DFT results

Within DFT (r2SCAN), Ho2Ta3Ge4 [P21/c] is found to have a shear modulus of 95 GPa and a Young's modulus of 235 GPa.